{"compound": "Ga₂Se₂S", "space_group": "Cc", "method": "r2SCAN+rVV10", "shear modulus of elasticity [GPa]": 25, "modulus of elasticity in tension [GPa]": 62}
{"compound": "Ca₂ScOsO₆", "space_group": "P2₁/c", "method": "r²SCAN", "shear modulus of elasticity [GPa]": 90, "modulus of elasticity in tension [GPa]": 230}
{"compound": "Bi₂B₆O₉", "space_group": "C2", "method": "r2SCAN+rVV10", "shear modulus of elasticity [GPa]": 28, "modulus of elasticity in tension [GPa]": 68}
{"compound": "LuCoC", "space_group": "P4₂/mmc", "method": "r²SCAN", "shear modulus of elasticity [GPa]": 73, "modulus of elasticity in tension [GPa]": 187}
{"compound": "RbBaAs", "space_group": "F-43m", "method": "r²SCAN", "shear modulus of elasticity [GPa]": 9, "modulus of elasticity in tension [GPa]": 24}
{"compound": "Al₂Ge₂O₇", "space_group": "P2/m", "method": "r²SCAN", "shear modulus of elasticity [GPa]": 117, "modulus of elasticity in tension [GPa]": 298}
{"compound": "SrCaZrTe4", "space_group": "P2/m", "method": "r²SCAN", "shear modulus of elasticity [GPa]": 18, "modulus of elasticity in tension [GPa]": 45}
{"compound": "BiWO4", "space_group": "C2/m", "method": "r2SCAN+U", "shear modulus of elasticity [GPa]": 66, "modulus of elasticity in tension [GPa]": 165}